First-principles data

[PET-OMat-S (machine-learned potential)] tetragonal AlCu₂AgS₄ [I4̄2m]: elastic stiffness c44 = 21.70 GPa, VRH Poisson's ratio = 0.397
[DFT (PBEsol)] rhombohedral Tl₂BaAs₂ [R3̄m]: elastic stiffness c44 = 21.81 GPa, VRH Poisson's ratio = 0.268, longitudinal wave velocity of the polycrystalline aggregate = 3.043 km/s, speed of sound (shear waves, polycrystal) = 1.714 km/s, Debye temperature ΘD from the average sound velocity = 180.6 K
[DFT (PBEsol)] trigonal CuAcTeO₆ [P312]: elastic stiffness c44 = 56.90 GPa, largest on-site spin moment = 0.930 μB, VRH Poisson's ratio = 0.330, longitudinal wave velocity of the polycrystalline aggregate = 5.323 km/s, speed of sound (shear waves, polycrystal) = 2.682 km/s, Debye temperature ΘD from the average sound velocity = 373.0 K
[PET-MAD-S 1.6 (machine-learned potential)] In2AlNP2 [P3m1]: elastic stiffness c44 = 31.44 GPa, VRH Poisson's ratio = 0.302, Vickers hardness (empirical model) = 5.994 GPa, longitudinal wave velocity of the polycrystalline aggregate = 5.540 km/s, speed of sound (shear waves, polycrystal) = 2.953 km/s, Debye temperature ΘD from the average sound velocity = 360.5 K
[PET-MAD-S 1.6 (machine-learned potential)] trigonal Pb₂SiGe₂C [P3m1]: elastic stiffness c44 = 27.36 GPa, highest phonon frequency at q = 0 for the cell used in the calculation = 606.6 1/cm, excess enthalpy over a mechanical mixture of P3m1 Pb₂SiGe₃ and P3m1 Pb₂SiC₃ = 60.30 meV/atom, VRH Poisson's ratio = 0.297, longitudinal wave velocity of the polycrystalline aggregate = 3.850 km/s, speed of sound (shear waves, polycrystal) = 2.067 km/s
[MACE-MPA-0 (machine-learned potential)] TaNb2Rh3 [P4/mmm]: elastic stiffness c44 = 82.64 GPa, VRH Poisson's ratio = 0.345, longitudinal wave velocity of the polycrystalline aggregate = 5.238 km/s, speed of sound (shear waves, polycrystal) = 2.548 km/s, Debye temperature ΘD from the average sound velocity = 338.4 K
[DFT (PBEsol)] tetragonal SnHg₂SiAs₄ [I4̄]: elastic stiffness c44 = 36.35 GPa, VRH Poisson's ratio = 0.307, longitudinal wave velocity of the polycrystalline aggregate = 3.764 km/s, speed of sound (shear waves, polycrystal) = 1.986 km/s, Debye temperature ΘD from the average sound velocity = 223.4 K
[DFT (PBEsol)] tetragonal HgP₂ [I4₁22] (remark: doubtful: two programs disagree under PBEsol): elastic stiffness c44 = -12.39 GPa